First-principles data

We ran PBEsol, Reuss's bound at 300 K on rhombohedral NbTaNa2O6 (space group R3) and found that its Reuss bulk modulus at 300 K by PBEsol is 66.7 GPa.